Formula & Symmetry & Functional & Formation energy from the elements [eV per atom] \\
\hline
triclinic Fe4(P4O13)(PO4)(P2O7) & P-1 & r2SCAN+U & -2.20 \\
Y2Ni2Sn & Immm & DFT-r2SCAN & -0.58 \\